Computed values

Formula, System, Functional, Remark, In 3d XPS binding energy shift vs. the mean over In atoms in the defect-free film [eV]
low-density a-InGaZnO₄ model with ρ = 5.24 g·cm⁻³, "In atom (with a share of the trapped electrons; neighbours O at 2.08, 2.21 and 2.25 Å; nearest metal Zn at 2.66 Å; 2.96 Å from the defect) at interstitial H (charge -1; as a hydroxyl; nearest metals Ga at 2.5 Å, In at 2.6 Å, In at 2.9 Å, Ga at 2.9 Å and In at 3.0 Å)", HSE06 ΔSCF on r2SCAN geometries, "not checked against measurements; a learned potential made the glass; metals trap two of the electrons, and in HSE06 such forms are almost never as stable as charge +1; includes a lasting rearrangement of the glass; without the cell's charged background, about 0.2 eV higher per unit of positive charge", -0.27